Calculated properties

r2SCAN+D3(BJ) gives NbSeSi (P4/nmm, no. 129) (under biaxial strain of +0.8% in the (001) plane) an electronic DOS in a window of about ±0.2 eV centered on the Fermi energy of 0.397 states/eV per atom, a strain energy of 1.758 meV per atom and a mean biaxial stress (tension positive) of 2.123 GPa.
HSE06+D3 gives ordered GaSe0.75S0.25 (P6_3mc, no. 186) an average volume per atom of 23.8 Å3/atom.
PBEsol+D3 predicts that Bi2TeZn (R3m, no. 160) has a Hill shear modulus of 15.29 GPa, a VRH-averaged elastic modulus E of 40.77 GPa, a C11 of 64.95 GPa, a C12 of 32.22 GPa, a C13 of 28.32 GPa and a C33 of 59.52 GPa.
TM gives C2GaGeMo4 (P-6m2, no. 187) (under uniaxial strain of -3% in the [0001] direction) an electronic DOS in a window of about ±0.2 eV centered on the Fermi energy of 0.530 states/eV per atom.
DFT-PBEsol gives Al5Co4Ir (P4/mmm, no. 123) an average volume per atom of 11.7 Å3/atom.
vdW-DF-cx gives GaRu2V (P4/mmm, no. 123) an electronic DOS in a window of about ±0.4 eV centered on the Fermi energy of 0.516 states/eV per atom.
hybrid DFT (HSE06) predicts that ZrTiGe2O8 (I-4) (+2.4% biaxial strain in the (001) plane, other dimensions held) (remark: doubtful) has an electron effective mass m* of 9.31 m_0.
SevenNet-0 (machine-learned potential) predicts that lead-tin yellow type I (Pb2SnO4) (Pnma, no. 62) has an enthalpy of formation of -1.25 eV atom⁻¹.
DFT (LDA) predicts that NaCl-type mercury sulfide has a polycrystalline longitudinal elastic wave velocity v_l of 3.514 km s⁻¹, a polycrystalline transverse sound velocity of 1.493 km s⁻¹ and a Debye temperature from elastic constants of 185.9 K. When HgS (cinnabar, P3121) is measured, the longitudinal speed of sound is 2.4 km/s and the transverse speed of sound is 1.27 km/s. When HgS (phase not stated) is measured, the Debye temperature is 152 K (calorimetric, extrapolated to 0 K).
DFT (r2SCAN) predicts that NbPt14V (Imm2, no. 44) has a calculated band-gap energy of 0.00 eV.
DFT-PBEsol gives AgBr7K2 (I4/mmm, no. 139) (remark: doubtful) a reciprocal of the direction-averaged inverse hole effective mass of 0.211 m_0.
DFT (r2SCAN) gives MnCoC2 (Pm) an average volume per atom of 8.5 Å3/atom.